Calculated properties

- Ti6GaC (space group R-3), (3-2-12) surface: r2SCAN work function 3.7 eV